compound; symmetry; case; theory; remark; highest zone-center phonon [cm-1]
Ti2NP; P6_3/mmc, #194; -; PET-OMat-S (machine-learned potential); without LO-TO splitting; 510
LiNi2P2; I4/mmm, #139; -; PET-OMat-S (machine-learned potential); without LO-TO splitting; 483
Pb5SnTe6; C2/m, #12; -; rev-vdW-DF2; without LO-TO splitting; 101
fluorite-type PtAl2; Fm-3m; -2.4% uniaxial strain along [001]; HSE06; without LO-TO splitting; 320
ordered W0.5Mo0.5Pt; I4/mmm, #139; -; PET-OMAD-S (machine-learned potential); without LO-TO splitting; 213
Mg2Hg2Zn3Te7; R3m, #160; -; r2SCAN; without LO-TO splitting; 280
CaMgGe; Pnma, #62; -; PET-OMAD-S (machine-learned potential); without LO-TO splitting; 263
KAgSO4; I-4, #82; -; PBEsol; without LO-TO splitting; 1039
Sr2NF (strontium nitride fluoride); R-3m, #166; -; PET-OMAD-S (machine-learned potential); without LO-TO splitting; 420
Ni2AuAg; Fm-3m, #225; lattice parameters set to Ni2AuSn values; HSE06; "doubtful: the run may have ended in a false, metastable or unconverged electronic or spin state; without LO-TO splitting"; 229
CsNa2As; R3m; -; MACE-MPA-0 (machine-learned potential); without LO-TO splitting; 199
KLuTe2; R-3m, #166; -; r2SCAN; without LO-TO splitting; 148
Cd6Hg2Se5Te3; P3m1, #156; -; PBEsol; without LO-TO splitting; 187
MgBeCd4Se2Te4; C2, #5; uniaxial strain ε = +2% along [010]; r2SCAN; without LO-TO splitting; 402
NbV2C; Cmcm, #63; -; PBEsol; without LO-TO splitting; 574
Zn3MoO6; R3, #146; -; PBEsol; without LO-TO splitting; 784